## ordered W0.5Mo0.5S1.5Se0.5 (space group C2/m)
HSEsol results
electron effective mass: 0.52 m₀